DFT (LDA) run on Mg4Co3PtSb4 (P-43m) (remark: doubtful: it includes the strain energy of another functional's geometry) finished: energy relative to the composition-weighted average of MgCoSb and MgPtSb in their F-43m forms = 0.421 meV atom⁻¹